the transition state of the gas-phase insertion SiH2I2 + SiHCl → SiH2ISiHClI, singlet path; ωB97X-D3(BJ); distance between the Si and I atoms of the bond being broken: 2.55 Å; Mayer bond order of the breaking Si–I bond: 0.83; interatomic distance of the nascent Si-Si bond: 2.54 Å; forming Si···Si Mayer bond order: 0.66; interatomic distance R(Si-I) of the incipient bond: 2.66 Å; MBO(Si···I) for the bond being formed: 0.70